## reduced-density amorphous InGaZnO4 (ρ = 5.24 g cm⁻³), O atom (bonded to 1 In, 1 Ga and 2 Zn at 1.85 to 2.51 Å), undefected host, quenched structure no. 6
DFT-r2SCAN results
remark: such values missed their lab check; a learned potential made the glass
C_Q(¹⁷O): 1.50 MHz
quadrupolar asymmetry parameter ηQ: 0.43